Calculated properties

cubic perovskite rubidium magnesium fluoride (share: 45) was studied in PBE0 with 45% exact exchange, where its PBE0 band gap with 45% exact exchange equals 12.88 eV.